1. O5SiZn3 (space group R3m): rigid-ion Morse (force field) lowest optical phonon at the zone centre (negative if imaginary) -134.0 cm⁻¹
2. AlGe2O6Ta (space group P4/mmm): SevenNet-l3i5 (machine-learned potential) lowest optical phonon at the zone centre (negative if imaginary) -305.9 cm⁻¹
3. zinc-blende AlAs (space group F-43m), (001) plane strained biaxially by -0.5%: PBEsol lowest optical phonon at the zone centre (negative if imaginary) 354.0 cm⁻¹
4. PbTe (space group P6_3/mmc): PBE lowest optical phonon at the zone centre (negative if imaginary) -25.92 cm⁻¹